Computed values

[HSEsol] tetragonal LiMg2AlSe4 (I-4, #82): formation energy from the elements = -1.31 eV per atom
[r²SCAN] orthorhombic MnPt15Al4 (Cmmm, #65): formation energy from the elements = -0.57 eV per atom
[r²SCAN] monoclinic cesium uranyl bromide (P21/c, #14): formation energy from the elements = -2.31 eV per atom
[r²SCAN] monoclinic CaAlSi (P21/c, #14): formation energy from the elements = -0.39 eV per atom
[r²SCAN] rhombohedral Ag2YBiS4 (R-3m, #166): formation energy from the elements = -0.92 eV per atom
[r2SCAN+rVV10] monoclinic LiTiCl4 (C2, #5): formation energy from the elements = -2.00 eV per atom
[GGA-PBE] double perovskite Ca2LuTaO6: formation energy from the elements = -3.18 eV per atom
[r²SCAN] K3AlV2O8 (P-3m1): formation energy from the elements = -2.64 eV per atom